[r2SCAN with semicore states] amorphous In-Ga-Zn oxide (In:Ga:Zn = 2:1:1), Ga atom (bonded to 4 O at 1.80 to 1.86 Å), defect-free, quenched sample 1 (remark: such values missed their lab check; a learned potential made the glass; the sign means little, as η is near 1): quadrupole coupling C_Q of ⁷¹Ga = 16.2 MHz
[rev-vdW-DF2] otherwise H-passivated (110) surface of Si, band of the Si-H stretch of SiH bonded to Ge and two Si (one mode per cell) at the reacting site before the step SiH2Cl2(g) → SiHCl2* + H* (at two bonded surface atoms (bare Ge and bare Ge)), 1.3 nm² cell (remark: not checked against measurements): infrared intensity (per cell, field normal to the surface) = 7.9 km/mol
[DFT (r2SCAN)] amorphous In-Ga-Zn oxide (In:Ga:Zn = 1:3:6), Ga atom (bonded to 5 O; 2.79 Å from the defect) at interstitial H (charge -1; as a hydroxyl; nearest metals Zn at 2.5 Å, Zn at 2.6 Å, Zn at 2.7 Å, Ga at 2.8 Å and Ga at 2.8 Å) (remark: such values missed their lab check; a learned potential made the glass; metals trap two of the electrons, and in HSE06 such forms are almost never as stable as charge +1): quadrupole coupling C_Q of ⁷¹Ga = -13.2 MHz, field-gradient asymmetry η = 0.22
[ωB97M-V/SMD//B3LYP-D4] aqueous cleavage of the Sb-O bond of Sb(OH)2-OSb(OH)2 (a cluster model of the native oxide of a III-V compound of Sb) by HF2⁻, 3 further explicit waters, etchant at 1 mol/L, associative path (remark: this method missed its lab check): Gibbs energy barrier at 25 °C (largest rise from the reactants or any minimum reached first) = 34.5 kJ/mol, log10 of the Eyring rate per bond in s⁻¹ (25 °C, 1 mol/L of etchant) = 6.7, log10 of the second-order Eyring rate constant per bond in L mol⁻¹ s⁻¹ (25 °C, dilute limit) = 6.7
[r2SCAN with HSE06 band edges] Al₇BN₈ (space group Cm, no. 8), carbon replacing nitrogen (C_N), an ordered alloy, on the 2a site with 1 B + 3 Al neighbours at a mean 1.83 Å (remark: such peaks were too low in GaN; this method missed its lab check on levels): emission peak if radiative (electron capture at charge 0) = 2.35 eV
[ωB97M(2) with measured sublimation enthalpies and rev-vdW-DF2's formation energy of the solid] reaction 2 RuCl4(g) + 17 SiH2Cl2(g) → Ru2Si3(s) + 14 SiHCl3(g) + 10 H2(g) (remark: the same calculation in ωB97M-V missed its lab check): reaction enthalpy at 298 K = -15.63 eV
[HSE06 on r2SCAN geometries] low-density amorphous InGaZnO₄ (4.75 g/cm³), O atom (bonded to 2 In and 2 Ga; 3.17 Å from the defect) at an O vacancy holding one H (charge +1; as H on metal; the missing O was bonded to 1 In, 1 Ga and 1 Zn; nearest metals Zn at 1.8 Å, Ga at 2.2 Å, In at 2.2 Å, Ga at 3.2 Å and Zn at 3.7 Å) (remark: such values missed their lab check; a learned potential made the glass): quadrupole coupling C_Q of ¹⁷O = 3.78 MHz
[rev-vdW-DF2] SiF(CH₃)₂/Ru(0001) adsorption system: net Bader charge on the adsorbate = 0.04 e, work function change on adsorption (one adsorbate per 1.02 nm²) = -0.54 eV, highest harmonic wavenumber of the adsorbate = 3032 cm-1
[a collision-limit estimate on CCSD(T)//PBE0-D3(BJ)] gas-phase reaction SnCp2 → SnCp + Cp (remark: not checked against measurements): log10 of an upper bound on the high-pressure rate constant in s⁻¹ (200 °C) = -10.1, log10 of an upper bound on the high-pressure rate constant in s⁻¹ (300 °C) = -4.8, log10 of an upper bound on the high-pressure rate constant in s⁻¹ (400 °C) = -1.0
[transition-state theory on rev-vdW-DF2//r2SCAN+rVV10 (no better than guessing on published processes)] bare Ru(0001) surface relative to amorphous SiO₂ with 4.1 OH nm⁻², initial uptake of TiBr4 with no inhibitor, precursor at 10 Pa (remark: this method missed its lab check on sticking probabilities; first steps on ideal surfaces, not a film's selectivity; one patch of a glass that a learned potential made; the reference surface relaxed to a lower form; the slab has a lower form; this approach missed its lab check on selectivity; uptake on Ru(0001) may be too high; uptake on SiO2 is rough): log10 of the uptake rate on Ru(0001) over that on SiO2 (250 °C) = 4.0, log10 of the uptake rate on Ru(0001) over that on SiO2 (400 °C) = 4.2, log10 of the uptake rate on Ru(0001) over that on SiO2 (550 °C) = 4.2
[PBEsol ΔSCF on r2SCAN geometries] Mo(110)/amorphous Al₂O₃/Mo(110) with an excess of 6.2 O atoms nm⁻², O atom (bonded to 1 Al at 1.87 Å and 3 Mo at 2.06 to 2.29 Å; 2.9 Å from the defect's centre; 1.4 Å outside the electrode's outer plane) at interstitial H (1.1 Å outside the electrode's outer plane) in a stack (remark: atoms' shifts narrowly missed their lab check; one small model of the interface; the stack has a lower, rebuilt form; the shift's zero is unsure by a few tenths of an eV): core-level O 1s binding-energy shift (relative to the mean line 3 to 5.5 Å from the metal in the amorphous Al2O3 without the defect) = -0.92 eV, initial-state part of the O 1s shift (relative to the mean line 3 to 5.5 Å from the metal in the amorphous Al2O3 without the defect) = 0.63 eV, final-state (screening) part of the O 1s shift (relative to the mean line 3 to 5.5 Å from the metal in the amorphous Al2O3 without the defect) = -1.55 eV
[r2SCAN+rVV10] a free-standing (110) film of 8 cation layers cut from polar orthorhombic (Pca21) HfO2, polar axis c, with 3 × (O replaced by 2 F) on each face per 36 Å² cell (remark: not checked against measurements; it may have no barrier to the lower form; only metastable): mean bond length of F bound to 2 cations (inside the film) = 2.15 Å, mean Bader charge of F bound to 2 cations (inside the film) = -0.79 e